First-principles data

## TiS₂, neutral V_Ti center in a sheet, 48-atom cell
PBEsol results
remark: doubtful: the moment doesn't fit the electron count, so bands are partly filled on this k-mesh
M_tot per cell: 1.5 μB
maximum local spin moment: 0.132 μB